Calculated properties

[HSE06] ZrIr in No. 63, (001) surface, 6.5 Å film: electron work function = 4.28 eV
[r2SCAN+rVV10] Zr2Ge in P4/nmm, (100) surface, 9.8 Å film: electron work function = 3.72 eV
[HSE06] TiTa₄Mo₅ in No. 123, (110) surface, 6.8 Å film: electron work function = 4.80 eV
[HSE06] CoNi₃ in No. 187, (112̄0) surface, 6.1 Å film (remark: doubtful: the cells may be in different spin or electronic states, so their differences needn't come from the stated change): electron work function = 4.24 eV
[HSE06] Ba₃Mg₂ in No. 123, (101) surface, 8.4 Å film: electron work function = 2.62 eV
[HSE06] TiCoP in No. 62, (001) surface, 10.2 Å film: electron work function = 3.56 eV
[r²SCAN] NiAuZn₃ in No. 11, (010) surface, 3.7 Å film: electron work function = 3.84 eV
[optPBE-vdW] MgY2Sc in P4/mmm, (110) surface, 5.0 Å film: electron work function = 3.11 eV
[vdW-DF3-opt2] TiMo₂NbC₄ in No. 12, (010) surface, 7.7 Å film: electron work function = 4.36 eV
[r²SCAN] Mn₄AuC₂As in No. 187, (112̄0) surface, 5.9 Å film: electron work function = 4.43 eV
[PBEsol] La₂AgSi, (010)-cut slab, about 9 Å thick (on the ordered crystal's own axes), with Au for the outermost Ag: electron work function = 2.94 eV
[r2SCAN+rVV10] ZrCuGa in Pnma, (010) surface, 6.2 Å film: electron work function = 4.46 eV
[r2SCAN+SOC] LaRhPF in No. 129, (101) surface, 10.7 Å film: electron work function = 3.83 eV
[LDA] layered LiRhO₂ in No. 166, (112̄0) surface, 9.1 Å film: electron work function = 4.70 eV
[HSE12s] Sc₄RhGa₃, (110)-cut slab, about 9 Å thick, with In for the outermost Ga: electron work function = 4.22 eV
[HSE06] AgCu₈ in No. 148, (101̄1) surface, 15.1 Å film: electron work function = 4.19 eV
[r²SCAN] RuCuZn₂ in No. 166, (101̄0) surface, 7.7 Å film: electron work function = 4.45 eV
[HSE06] Rh2Sn in Pnma, (110) surface, 5.0 Å film: electron work function = 4.45 eV
[PBEsol] SrAs in No. 187, (112̄0) surface, 12.0 Å film: electron work function = 2.72 eV
[PBEsol] Ba2As in I4/mmm, (100) surface, 9.8 Å film: electron work function = 2.07 eV
[HSEsol] Mg8La in I4/mmm, (110) surface, 6.8 Å film: electron work function = 3.42 eV
[HSE06] MoPtPd in No. 44, (010) surface, 9.8 Å film: electron work function = 4.68 eV
[HSE06] TiSiSb in No. 129, (100) surface, 7.2 Å film: electron work function = 4.29 eV
[HSE12s] CrZn4 in I4/m, (110) surface, 12.6 Å film: electron work function = 3.94 eV